First-principles data

rev-vdW-DF2 run on bond scission step c-[C(CCO)CCHCHCH]* → c-[C(C)CCHCHCH]* + CO* on Rh(211) finished: breaking C–C bond length in the transition state = 1.85 Å, imaginary frequency of the transition state (magnitude, rigid slab) = 426 cm-1, Bader charge on the adsorbate in the transition state (net) = -0.88 e, ZPE correction to the forward barrier = -0.05 eV